| compound | symmetry | functional | remark | energy of mixing from CsPbBr3 and CsSnBr3 in the Pm-3m structure [meV/atom] |
|---|---|---|---|---|
| Cs2SnPbBr6 | P4/mmm | revTPSS | doubtful: it includes the strain energy of another functional's geometry | 1.167 |
| Cs4Sn3PbBr12 | Im-3m | DFT-PBEsol | doubtful: the cell and its end members may not have kept one structure | 0.874 |